Simulation summary

Crystal & Space group & Theory & Remark & Result & experiment \\
\hline
Cd3 Mg2 S5 & Imm2 & r2SCAN & - & density 3.739 g/cm³; mean distance to the nearest neighbour 2.486 Å; lattice constant a 4.095 Å; lattice constant b 20.48 Å; lattice constant c 5.785 Å; mean distance from Cd to its 4 nearest neighbours 2.541 Å & - \\
In1 Sb2 Sn1 & Cmmm & PBEsol & - & density 7.089 g/cm³; mean distance to the nearest neighbour 3.006 Å; lattice constant a 6.012 Å; lattice constant b 8.592 Å; lattice constant c 4.326 Å; mean distance from the In site to its 6 nearest neighbours 3.032 Å & - \\
MgZr3Pt2AgAl2 & Amm2 & r2SCAN & - & density 8.504 g/cm³; mean distance to the nearest neighbour 2.713 Å; lattice constant a 3.601 Å; lattice constant b 12.65 Å; lattice constant c 7.288 Å; mean distance from the Ag site to its 9 nearest neighbours 2.749 Å & - \\
Al2 Ga2 In1 N5 & Imm2 & r2SCAN & - & density 5.355 g/cm³; mean distance to the nearest neighbour 1.946 Å; lattice constant a 3.208 Å; lattice constant b 3.209 Å; lattice constant c 22.79 Å; mean distance from the N site to its 4 nearest neighbours 1.971 Å & - \\
GeO2 & Ibam & r2SCAN & - & density 3.956 g/cm³; mean distance to the nearest neighbour 1.731 Å; lattice constant a 4.889 Å; lattice constant b 11.35 Å; lattice constant c 9.494 Å; mean distance from the Ge site to its 4 nearest neighbours 1.735 Å & GeO2 (phase not stated): density = 4.228 g/cm³ (given as specific gravity) \\
BaZnPt2O6 & Amm2 & r2SCAN & doubtful: two programs disagree under PBEsol & density 8.918 g/cm³; lattice constant c 10.54 Å; mean distance from the Zn site to its 8 nearest neighbours 2.563 Å & - \\
dipotassium telluride & Cmcm & PBEsol & - & density 3.004 g/cm³; mean distance to the nearest neighbour 3.398 Å; lattice constant a 5.835 Å; lattice constant b 11.00 Å; lattice constant c 7.087 Å; mean distance from the K site to its 6 nearest neighbours 3.483 Å & K2Te (Fm-3m): density = 2.5 g/cm³ \\
Cd1 Hg2 S4 Zn1 & Cm & r2SCAN & - & density 6.095 g/cm³; mean distance to the nearest neighbour 2.442 Å; lattice constant a 13.58 Å; lattice constant b 4.064 Å; lattice constant c 7.084 Å; β of the conventional cell 99.69 ° & - \\
Si11 Sn1 & P-4m2 & r2SCAN & - & density 2.796 g/cm³; mean distance to the nearest neighbour 2.381 Å; lattice constant a 3.906 Å; lattice constant c 16.64 Å; mean distance from the Sn site to its 4 nearest neighbours 2.537 Å & - \\
As1 Bi1 Ca1 O6 Sr1 & R3 & HSE06 & - & density 6.377 g/cm³; mean distance to the nearest neighbour 2.008 Å; lattice constant a 5.797 Å; lattice constant c 13.63 Å; mean distance from the Ca site to its 9 nearest neighbours 2.692 Å & - \\
Cs1 K1 Li2 Te2 & P-3m1 & PBEsol & - & density 3.792 g/cm³; mean distance to the nearest neighbour 3.139 Å; lattice constant a 5.014 Å; lattice constant c 8.871 Å; mean distance from the Li site to its 7 nearest neighbours 3.070 Å & - \\
Br6 Ir1 Li1 Na2 & P-3m1 & r2SCAN & - & density 4.027 g/cm³; mean distance to the nearest neighbour 2.620 Å; lattice constant a 7.277 Å; lattice constant c 6.515 Å; mean distance from the Na site to its 18 nearest neighbours 4.007 Å & - \\